Task: estimate the DD-PBE0 on HSE06 geometries result for C on O's site next to N on O's site in monoclinic ZrO2 (space group P21/c) (charge 0, spin 1/2, on the O site with 4 Zr at a mean 2.21 Å and the O site with 3 Zr at a mean 2.09 Å, about C1 symmetry, nucleus: Zr with 6 O at 2.07 to 2.31 Å and 1 C at 2.41 Å, 3.69 Å from the atom with the most spin) (remark: this charge is never the stable one; the isotropic part is numerically unsure by about 3 MHz; the isotropic part lacks core polarization).
Answer: isotropic ⁹¹Zr hyperfine coupling a -6.73 MHz

Task: estimate the PBEsol on HSE06 geometries result for Ta substituting for Hf complexed with Al substituting for Hf in HfZrO4 (space group Pc, No. 7) (polar orthorhombic phase, Hf and Zr in alternate (001) planes, charge -1, spin 1/2, about C1 symmetry, nucleus: Zr with 7 O at 2.08 to 2.29 Å, 3.39 Å from the atom with the most spin) (remark: hardly checked against measurements for such a metal; the isotropic part is numerically unsure by about 3 MHz; the isotropic part lacks core polarization).
Answer: isotropic ⁹¹Zr hyperfine coupling a -2.89 MHz